Computed values

GGA-PBEsol gives ScMo2Al4 (space group I4/mmm) a formation energy from the elements of -0.36 eV atom⁻¹. r²SCAN predicts that Cd1 Cu2 Ge1 Se2 Te2 (space group #42) has a formation energy from the elements of -0.30 eV atom⁻¹. r2SCAN+SOC gives Ba2CuAu intermetallic (space group #194) a formation energy from the elements of -0.41 eV atom⁻¹. r²SCAN predicts that Al1 Ga3 N2 P2 (space group #139) has a formation energy from the elements of 0.18 eV atom⁻¹. r²SCAN gives FeHfF6 (space group R-3m) a formation energy from the elements of -3.38 eV atom⁻¹. r2SCAN+SOC predicts that Y3HfAl8 (space group P3m1) has a formation energy from the elements of -0.54 eV atom⁻¹. r²SCAN gives gallium aluminum arsenide (GaAlAs2) (space group #166) a formation energy from the elements of -0.14 eV atom⁻¹. GGA-PBEsol predicts that Zr5In intermetallic (space group #189) has a formation energy from the elements of -0.13 eV atom⁻¹.